According to PBEsol, LaAuO3 (Ama2) (on the lattice of LaCuO3) has a Hill-averaged shear modulus G$_{H}$ of 57.67 GPa, a Young's modulus E in the Hill approximation of 153.8 GPa, a Poisson's ratio (Voigt–Reuss–Hill average) of 0.333, a longitudinal acoustic velocity (polycrystalline average) of 4.968 km/s and a v$_{t}$ (polycrystal) of 2.483 km/s.
At the EAM (force field) level, TiMoNiCo5 (Pmm2) shows a Hill-averaged shear modulus G$_{H}$ of 35.87 GPa, a Young's modulus E in the Hill approximation of 99.57 GPa, a Poisson's ratio (Voigt–Reuss–Hill average) of 0.388, a longitudinal acoustic velocity (polycrystalline average) of 4.853 km/s, a v$_{t}$ (polycrystal) of 2.076 km/s and an elastic Debye temperature θ$_{D}$ of 301.8 K.
At the PET-OMat-S (machine-learned potential) level, tetragonal NbTaGe (P4/nmm) shows a Hill-averaged shear modulus G$_{H}$ of 45.81 GPa, a Young's modulus E in the Hill approximation of 126.2 GPa, an elastic stiffness coefficient c$_{11}$ of 218.2 GPa, an elastic stiffness coefficient c$_{12}$ of 203.4 GPa, an elastic stiffness coefficient c$_{13}$ of 91.88 GPa and an elastic stiffness coefficient c$_{33}$ of 335.1 GPa.
At the LDA level, K2Na2PoTe (P4/nmm) shows a Hill-averaged shear modulus G$_{H}$ of 10.38 GPa, a Young's modulus E in the Hill approximation of 26.67 GPa, an elastic stiffness coefficient c$_{11}$ of 37.47 GPa, an elastic stiffness coefficient c$_{12}$ of 9.60 GPa and an elastic stiffness coefficient c$_{13}$ of 14.96 GPa.
At the PET-OMat-S (machine-learned potential) level, trigonal HfZrNbN$_{3}$ (P3m1) shows a Hill-averaged shear modulus G$_{H}$ of 121.3 GPa, a Young's modulus E in the Hill approximation of 314.0 GPa, an elastic stiffness coefficient c$_{11}$ of 401.8 GPa, an elastic stiffness coefficient c$_{12}$ of 156.8 GPa, an elastic stiffness coefficient c$_{13}$ of 203.4 GPa and an elastic stiffness coefficient c$_{33}$ of 364.0 GPa.
At the PET-MAD-S 1.6 (machine-learned potential) level, BaCaBi (P4/nmm) (on the lattice of BaCaSb) shows a Hill-averaged shear modulus G$_{H}$ of 18.94 GPa, a Young's modulus E in the Hill approximation of 47.45 GPa, an elastic stiffness coefficient c$_{11}$ of 50.22 GPa, an elastic stiffness coefficient c$_{12}$ of 20.85 GPa, an elastic stiffness coefficient c$_{13}$ of 19.55 GPa and an elastic stiffness coefficient c$_{33}$ of 69.83 GPa.
At the PET-MAD-S 1.6 (machine-learned potential) level, tetragonal Ta$_{2}$Nb$_{5}$ (I4/mmm) shows a Hill-averaged shear modulus G$_{H}$ of 14.61 GPa, a Young's modulus E in the Hill approximation of 42.02 GPa, an elastic stiffness coefficient c$_{11}$ of 144.4 GPa, an elastic stiffness coefficient c$_{12}$ of 97.74 GPa, an elastic stiffness coefficient c$_{13}$ of 98.43 GPa and an elastic stiffness coefficient c$_{33}$ of 141.8 GPa.
At the PET-OMat-S (machine-learned potential) level, hexagonal YRu$_{2}$Hg$_{3}$ (P6/mmm) (at the lattice parameters of YRu$_{2}$Zn$_{3}$) shows a Hill-averaged shear modulus G$_{H}$ of 86.56 GPa, a Young's modulus E in the Hill approximation of 237.4 GPa, an elastic stiffness coefficient c$_{11}$ of 368.6 GPa, an elastic stiffness coefficient c$_{12}$ of 256.4 GPa, an elastic stiffness coefficient c$_{13}$ of 254.1 GPa and an elastic stiffness coefficient c$_{33}$ of 549.4 GPa.
At the SevenNet-l3i5 (machine-learned potential) level, InSiO3 (P-31m) shows a Hill-averaged shear modulus G$_{H}$ of 45.74 GPa, a Young's modulus E in the Hill approximation of 119.3 GPa, an elastic stiffness coefficient c$_{11}$ of 198.7 GPa, an elastic stiffness coefficient c$_{12}$ of 91.40 GPa, an elastic stiffness coefficient c$_{13}$ of 50.37 GPa and an elastic stiffness coefficient c$_{33}$ of 150.8 GPa.
According to PBEsol, hexagonal CsLaS$_{2}$ (P6$_{3}$/mmc) has a Hill-averaged shear modulus G$_{H}$ of 21.07 GPa, a Young's modulus E in the Hill approximation of 53.76 GPa, an elastic stiffness coefficient c$_{11}$ of 71.00 GPa, an elastic stiffness coefficient c$_{12}$ of 27.34 GPa and an elastic stiffness coefficient c$_{13}$ of 24.14 GPa.
At the PET-OMat-S (machine-learned potential) level, cubic CuFe$_{5}$Se$_{8}$ (F$\bar{4}$3m) shows a Hill-averaged shear modulus G$_{H}$ of 3.33 GPa, a Young's modulus E in the Hill approximation of 9.81 GPa, an elastic stiffness coefficient c$_{11}$ of 80.23 GPa, an elastic stiffness coefficient c$_{12}$ of 53.54 GPa, an elastic stiffness coefficient c$_{44}$ of 0.59 GPa and a Poisson's ratio (Voigt–Reuss–Hill average) of 0.474.
At the PET-OMat-S (machine-learned potential) level, hexagonal Fe$_{2}$Pt$_{7}$ (P$\bar{6}$2m) shows a Hill-averaged shear modulus G$_{H}$ of 61.28 GPa, a Young's modulus E in the Hill approximation of 167.8 GPa, an elastic stiffness coefficient c$_{11}$ of 319.0 GPa, an elastic stiffness coefficient c$_{12}$ of 190.7 GPa, an elastic stiffness coefficient c$_{13}$ of 137.1 GPa and an elastic stiffness coefficient c$_{33}$ of 352.6 GPa.
At the MACE-MPA-0 (machine-learned potential) level, tetragonal FePdNi$_{2}$N (P4/mmm) shows a Hill-averaged shear modulus G$_{H}$ of 75.36 GPa, a Young's modulus E in the Hill approximation of 198.1 GPa, an elastic stiffness coefficient c$_{11}$ of 293.8 GPa, an elastic stiffness coefficient c$_{12}$ of 134.4 GPa, an elastic stiffness coefficient c$_{13}$ of 120.4 GPa and an elastic stiffness coefficient c$_{33}$ of 265.3 GPa.
According to PBEsol, Mg2Hg2SSe3 (R3m) has a Hill-averaged shear modulus G$_{H}$ of 14.79 GPa, a Young's modulus E in the Hill approximation of 40.48 GPa, an elastic stiffness coefficient c$_{11}$ of 77.22 GPa, an elastic stiffness coefficient c$_{12}$ of 42.44 GPa, an elastic stiffness coefficient c$_{13}$ of 35.65 GPa and an elastic stiffness coefficient c$_{33}$ of 78.08 GPa.
According to PET-MAD-S 1.6 (machine-learned potential), monoclinic CaIn$_{2}$I$_{4}$ (C2/m) has a Hill-averaged shear modulus G$_{H}$ of 4.57 GPa, a Young's modulus E in the Hill approximation of 11.51 GPa, a Poisson's ratio (Voigt–Reuss–Hill average) of 0.260, a longitudinal acoustic velocity (polycrystalline average) of 1.787 km/s, a v$_{t}$ (polycrystal) of 1.018 km/s and an elastic Debye temperature θ$_{D}$ of 97.04 K.
At the MACE-MPA-0 (machine-learned potential) level, tetragonal Sr$_{4}$CuAuSb$_{2}$ (P4/mmm) (at the lattice parameters of Sr$_{4}$CuAuBi$_{2}$) shows a Hill-averaged shear modulus G$_{H}$ of 16.05 GPa, a Young's modulus E in the Hill approximation of 39.59 GPa, an elastic stiffness coefficient c$_{11}$ of 44.90 GPa, an elastic stiffness coefficient c$_{12}$ of 20.70 GPa, an elastic stiffness coefficient c$_{13}$ of 8.95 GPa and an elastic stiffness coefficient c$_{33}$ of 55.95 GPa.
According to SevenNet-l3i5 (machine-learned potential), tetragonal Ru$_{2}$NiGeSi$_{2}$ (P4/mmm) has a Hill-averaged shear modulus G$_{H}$ of 38.89 GPa, a Young's modulus E in the Hill approximation of 109.9 GPa, an elastic stiffness coefficient c$_{11}$ of 333.1 GPa, an elastic stiffness coefficient c$_{12}$ of 208.8 GPa, an elastic stiffness coefficient c$_{13}$ of 188.1 GPa and an elastic stiffness coefficient c$_{33}$ of 195.3 GPa.
At the rev-vdW-DF2 level, RbInBiH (P3m1) (on the lattice of CsInBiH) shows a Hill-averaged shear modulus G$_{H}$ of 9.64 GPa, a Young's modulus E in the Hill approximation of 23.65 GPa, an elastic stiffness coefficient c$_{11}$ of 39.94 GPa, an elastic stiffness coefficient c$_{12}$ of 13.67 GPa, an elastic stiffness coefficient c$_{13}$ of 5.92 GPa and an elastic stiffness coefficient c$_{33}$ of 15.76 GPa.
According to MACE-MPA-0 (machine-learned potential), CaYIr2Ga (Imm2) has a Hill-averaged shear modulus G$_{H}$ of 41.44 GPa, a Young's modulus E in the Hill approximation of 109.9 GPa, a Poisson's ratio (Voigt–Reuss–Hill average) of 0.326, a longitudinal acoustic velocity (polycrystalline average) of 4.125 km/s, a v$_{t}$ (polycrystal) of 2.095 km/s and an elastic Debye temperature θ$_{D}$ of 255.4 K.
According to HSE06, orthorhombic MnFe$_{2}$Si$_{3}$ (Cmmm) (at the lattice parameters of MnFe$_{2}$Ge$_{3}$) (remark: doubtful) has a Hill-averaged shear modulus G$_{H}$ of 55.65 GPa, a Young's modulus E in the Hill approximation of 125.7 GPa, a Poisson's ratio (Voigt–Reuss–Hill average) of 0.130, a longitudinal acoustic velocity (polycrystalline average) of 5.525 km/s, a v$_{t}$ (polycrystal) of 3.604 km/s and an elastic Debye temperature θ$_{D}$ of 464.8 K.
According to SevenNet-l3i5 (machine-learned potential), orthorhombic Sn$_{2}$Ge$_{3}$Si$_{3}$ (Amm2) has a Hill-averaged shear modulus G$_{H}$ of 26.20 GPa, a Young's modulus E in the Hill approximation of 68.30 GPa, a Poisson's ratio (Voigt–Reuss–Hill average) of 0.303, a theoretical Vickers hardness (H$_{v}$, empirical model) of 3.956 GPa, a longitudinal acoustic velocity (polycrystalline average) of 4.562 km/s and a v$_{t}$ (polycrystal) of 2.424 km/s.
At the PET-OMAD-S (machine-learned potential) level, monoclinic Tl$_{3}$Bi$_{3}$Te$_{5}$Se (Cm) shows a Hill-averaged shear modulus G$_{H}$ of 12.52 GPa, a Young's modulus E in the Hill approximation of 33.15 GPa, a Poisson's ratio (Voigt–Reuss–Hill average) of 0.324, a longitudinal acoustic velocity (polycrystalline average) of 2.429 km/s, a v$_{t}$ (polycrystal) of 1.239 km/s and an elastic Debye temperature θ$_{D}$ of 128.6 K.
At the PBEsol level, trigonal InGaN$_{2}$ (P3m1) shows a Hill-averaged shear modulus G$_{H}$ of 70.27 GPa, a Young's modulus E in the Hill approximation of 183.0 GPa, an elastic stiffness coefficient c$_{11}$ of 249.2 GPa, an elastic stiffness coefficient c$_{12}$ of 105.9 GPa and an elastic stiffness coefficient c$_{13}$ of 93.28 GPa.
According to PET-OMat-S (machine-learned potential), tetragonal CrPt$_{4}$CoP (P4/mmm) has a Hill-averaged shear modulus G$_{H}$ of 76.35 GPa, a Young's modulus E in the Hill approximation of 201.5 GPa, an elastic stiffness coefficient c$_{11}$ of 288.2 GPa, an elastic stiffness coefficient c$_{12}$ of 186.0 GPa, an elastic stiffness coefficient c$_{13}$ of 117.9 GPa and an elastic stiffness coefficient c$_{33}$ of 268.4 GPa.
At the MACE-MPA-0 (machine-learned potential) level, tetragonal Pd$_{2}$AgGe (P4/mmm) shows a Hill-averaged shear modulus G$_{H}$ of 28.69 GPa, a Young's modulus E in the Hill approximation of 79.88 GPa, an elastic stiffness coefficient c$_{11}$ of 165.3 GPa, an elastic stiffness coefficient c$_{12}$ of 81.34 GPa, an elastic stiffness coefficient c$_{13}$ of 120.4 GPa and an elastic stiffness coefficient c$_{33}$ of 140.4 GPa.
At the PET-OMat-S (machine-learned potential) level, tetragonal CrMo$_{7}$ (P4/mmm) shows a Hill-averaged shear modulus G$_{H}$ of 107.6 GPa, a Young's modulus E in the Hill approximation of 281.2 GPa, an elastic stiffness coefficient c$_{11}$ of 379.7 GPa, an elastic stiffness coefficient c$_{12}$ of 195.1 GPa, an elastic stiffness coefficient c$_{13}$ of 151.3 GPa and an elastic stiffness coefficient c$_{33}$ of 426.3 GPa.
At the r2SCAN level, monoclinic Tl$_{2}$YBiS$_{4}$ (P2/m) (at the lattice parameters of K$_{2}$YBiS$_{4}$) shows a Hill-averaged shear modulus G$_{H}$ of 26.72 GPa, a Young's modulus E in the Hill approximation of 68.11 GPa, a Poisson's ratio (Voigt–Reuss–Hill average) of 0.274, a longitudinal acoustic velocity (polycrystalline average) of 3.631 km/s and a v$_{t}$ (polycrystal) of 2.025 km/s.
At the PET-MAD-S 1.6 (machine-learned potential) level, tetragonal BaAgCuSb$_{2}$ (P4/nmm) shows a Hill-averaged shear modulus G$_{H}$ of 27.91 GPa, a Young's modulus E in the Hill approximation of 72.19 GPa, an elastic stiffness coefficient c$_{11}$ of 90.17 GPa, an elastic stiffness coefficient c$_{12}$ of 44.51 GPa, an elastic stiffness coefficient c$_{13}$ of 42.77 GPa and an elastic stiffness coefficient c$_{33}$ of 84.07 GPa.
According to MACE-MPA-0 (machine-learned potential), tetragonal Ni$_{12}$AlSi$_{3}$ (P4/mmm) has a Hill-averaged shear modulus G$_{H}$ of 90.93 GPa, a Young's modulus E in the Hill approximation of 235.9 GPa, an elastic stiffness coefficient c$_{11}$ of 262.3 GPa, an elastic stiffness coefficient c$_{12}$ of 158.8 GPa, an elastic stiffness coefficient c$_{13}$ of 157.6 GPa and an elastic stiffness coefficient c$_{33}$ of 271.0 GPa.
At the PET-MAD-S 1.6 (machine-learned potential) level, rhombohedral Al$_{6}$PAs$_{5}$ (R3) shows a Hill-averaged shear modulus G$_{H}$ of 41.27 GPa, a Young's modulus E in the Hill approximation of 103.6 GPa, an elastic stiffness coefficient c$_{11}$ of 132.1 GPa, an elastic stiffness coefficient c$_{12}$ of 47.33 GPa, an elastic stiffness coefficient c$_{13}$ of 31.39 GPa and an elastic stiffness coefficient c$_{33}$ of 152.1 GPa.
At the MACE-MPA-0 (machine-learned potential) level, HfZr3Co4Fe4In4 (P-43m) shows a Hill-averaged shear modulus G$_{H}$ of 59.71 GPa, a Young's modulus E in the Hill approximation of 154.8 GPa, an elastic stiffness coefficient c$_{11}$ of 175.5 GPa, an elastic stiffness coefficient c$_{12}$ of 102.6 GPa, an elastic stiffness coefficient c$_{44}$ of 83.16 GPa and a Poisson's ratio (Voigt–Reuss–Hill average) of 0.297.
According to MACE-MPA-0 (machine-learned potential), hexagonal Ti$_{3}$Pd$_{13}$ (P$\bar{6}$m2) has a Hill-averaged shear modulus G$_{H}$ of 63.48 GPa, a Young's modulus E in the Hill approximation of 169.5 GPa, an elastic stiffness coefficient c$_{11}$ of 279.0 GPa, an elastic stiffness coefficient c$_{12}$ of 133.1 GPa, an elastic stiffness coefficient c$_{13}$ of 110.1 GPa and an elastic stiffness coefficient c$_{33}$ of 279.1 GPa.